DFT results

| Compound | Space group | Case | Method | Remark | Formation energy [eV] |
|---|---|---|---|---|---|
| PdSeS | P2₁/c | neutral Pd vacancy defect (Vac_Pd) (site 1 of 2), 24-atom cell, from the pure elements | PBE | doubtful: it includes the strain energy of another functional's geometry | 1.3 |
| ordered In₀.₂Ga₀.₈As₀.₅Sb₀.₅ | P1 | neutral As vacancy defect (Vac_As) (site 5 of 5), 40-atom cell, from the pure elements | PBEsol | doubtful | 2.1 |
| strontium magnesium selenide SrMgSe₂ | R3̄m | neutral Se vacancy defect (Vac_Se), under -1.5% of biaxial strain in the (0001) plane ({111} on the underlying cubic axes), 28-atom cell, from the pure elements | SevenNet-0 (machine-learned potential) | - | 2.3 |
| ordered Hf₀.₂₅Zr₀.₂₅Ti₀.₅O₂ | I4̄ | neutral antisite Zr on the Ti sublattice (Zr_Ti) (site 2 of 2), 24-atom cell, from the pure elements | SevenNet-0 (machine-learned potential) | - | -0.4 |
| tungsten oxide WO₃ | Pm3̄m | neutral Li interstitial defect (Liᵢ), 32-atom cell, W-rich | r2SCAN | doubtful | -3.2 |
| ordered Hf₀.₅Ti₀.₅O₂ | Pc | neutral antisite Hf on the Ti sublattice (Hf_Ti), 24-atom cell, from the pure elements | SevenNet-l3i5 (machine-learned potential) | - | -1.3 |
| NaH₂As₃O₉ | P1̄ | neutral H vacancy defect (Vac_H) (site 2 of 2), 30-atom cell, from the pure elements | PBEsol | - | 3.4 |
| aluminum oxide Al₂O₃ | R3̄ | neutral H interstitial defect (Hᵢ), 70-atom cell, O-rich | r2SCAN | - | 5.0 |
| C49 HfSi₂ | - | neutral Si vacancy defect (Vac_Si) (next to 6 Hf and 2 Si), 30-atom cell, Hf-rich | WC | doubtful: it includes the strain energy of another functional's geometry | 0.0 |
| Cd₂PCl | R3m | neutral antisite Cd on the P sublattice (Cd_P), 28-atom cell, from the pure elements | PBEsol | - | 1.1 |
| ordered Si₀.₅Ge₀.₅ | P3̄m1 | neutral Si vacancy defect (Vac_Si) (next to 3 Ge and 1 Si), under -1.2% of biaxial strain in the (0001) plane, 32-atom cell, Si-rich | PBEsol | - | 2.1 |
| ordered Sn₀.₁₂₅Si₀.₃₇₅Ge₀.₅ | R3m | neutral Ge vacancy defect (Vac_Ge) (site 2 of 4), 32-atom cell, from the pure elements | PBEsol | - | 2.9 |
| Hf₃Ge₃N₈ | Imm2 | neutral Ge vacancy defect (Vac_Ge) (5-fold site), 28-atom cell, from the pure elements | PBE | doubtful: it includes the strain energy of another functional's geometry | 3.2 |
| gahnite (ZnAl₂O₄) | - | neutral H interstitial defect (Hᵢ), 28-atom cell, from the pure elements | PBE | doubtful: it includes the strain energy of another functional's geometry | 3.0 |
| BiSb₃Te₆ | Cm | neutral Te vacancy defect (Vac_Te) (next to 1 Bi and 2 Sb), 30-atom cell, from the pure elements | PET-MAD-S 1.6 (machine-learned potential) | doubtful: it includes the strain energy of another functional's geometry | 1.4 |
| ordered In₀.₄Ga₀.₆As₀.₆Sb₀.₄ | Cm | neutral As vacancy defect (Vac_As) (site 3 of 3), 30-atom cell, from the pure elements | PBEsol | - | 1.6 |